DFT results

[PET-MAD-S 1.6 (machine-learned potential)] cubic O6Ra2SnZr [No. 225]: polycrystalline longitudinal sound velocity = 5.630 km s⁻¹, transverse sound velocity vt of the polycrystalline aggregate = 3.279 km s⁻¹, θD from elastic constants = 436.3 K
[PET-MAD-S 1.6 (machine-learned potential)] cubic F6MgTl2Zn [No. 225]: polycrystalline longitudinal sound velocity = 4.143 km s⁻¹, transverse sound velocity vt of the polycrystalline aggregate = 2.223 km s⁻¹, θD from elastic constants = 308.8 K
[HSE] cubic CNTi8 [No. 225]: polycrystalline longitudinal sound velocity = 7.564 km s⁻¹, transverse sound velocity vt of the polycrystalline aggregate = 3.996 km s⁻¹, θD from elastic constants = 544.9 K
[GGA-PBEsol] cubic AgPbSb [No. 216]: polycrystalline longitudinal sound velocity = 3.086 km s⁻¹, transverse sound velocity vt of the polycrystalline aggregate = 1.373 km s⁻¹, θD from elastic constants = 154.5 K
[PET-MAD-S 1.6 (machine-learned potential)] orthorhombic AlIn4N3P2 [No. 44]: polycrystalline longitudinal sound velocity = 5.529 km s⁻¹, transverse sound velocity vt of the polycrystalline aggregate = 2.901 km s⁻¹, θD from elastic constants = 368.9 K
[HSE] orthorhombic Al3GaN3P [No. 38]: polycrystalline longitudinal sound velocity = 8.754 km s⁻¹, transverse sound velocity vt of the polycrystalline aggregate = 4.991 km s⁻¹, θD from elastic constants = 707.2 K
[GGA-PBEsol] monoclinic CdHgSe2Te4Zn4 [No. 5]: polycrystalline longitudinal sound velocity = 3.567 km s⁻¹, transverse sound velocity vt of the polycrystalline aggregate = 1.829 km s⁻¹, θD from elastic constants = 200.9 K
[PET-OMAD-S (machine-learned potential)] NaLuRuH6 [F-43m]: polycrystalline longitudinal sound velocity = 4.203 km s⁻¹, transverse sound velocity vt of the polycrystalline aggregate = 2.334 km s⁻¹, θD from elastic constants = 372.8 K
[GGA-PBEsol] monoclinic HfN2Zn2Zr3 [No. 8]: polycrystalline longitudinal sound velocity = 5.023 km s⁻¹, transverse sound velocity vt of the polycrystalline aggregate = 2.542 km s⁻¹, θD from elastic constants = 339.9 K
[PET-OMAD-S (machine-learned potential)] Cr3Si-type AlMo3: polycrystalline longitudinal sound velocity = 6.790 km s⁻¹, transverse sound velocity vt of the polycrystalline aggregate = 3.895 km s⁻¹, θD from elastic constants = 523.8 K
[GGA-PBEsol] triclinic Al2N5PSi2Sr2 [No. 1]: polycrystalline longitudinal sound velocity = 7.732 km s⁻¹, transverse sound velocity vt of the polycrystalline aggregate = 4.334 km s⁻¹, θD from elastic constants = 600.2 K
[MACE-MPA-0 (machine-learned potential)] Ta3Ni [Pm-3n]: polycrystalline longitudinal sound velocity = 4.296 km s⁻¹, transverse sound velocity vt of the polycrystalline aggregate = 2.340 km s⁻¹, θD from elastic constants = 307.5 K
[PET-MAD-S 1.6 (machine-learned potential)] Rb2ZrF6 [Fm-3m]: polycrystalline longitudinal sound velocity = 2.525 km s⁻¹, transverse sound velocity vt of the polycrystalline aggregate = 1.121 km s⁻¹, θD from elastic constants = 141.4 K
[GGA-PBEsol] orthorhombic AgGaIn [No. 46]: polycrystalline longitudinal sound velocity = 3.521 km s⁻¹, transverse sound velocity vt of the polycrystalline aggregate = 1.638 km s⁻¹, θD from elastic constants = 203.3 K
[PET-OMAD-S (machine-learned potential)] L12 Ir3Nb: polycrystalline longitudinal sound velocity = 5.428 km s⁻¹, transverse sound velocity vt of the polycrystalline aggregate = 3.174 km s⁻¹, θD from elastic constants = 428.3 K
[SevenNet-0 (machine-learned potential)] cubic ClCs3O4S [No. 215]: polycrystalline longitudinal sound velocity = 3.432 km s⁻¹, transverse sound velocity vt of the polycrystalline aggregate = 1.616 km s⁻¹, θD from elastic constants = 178.8 K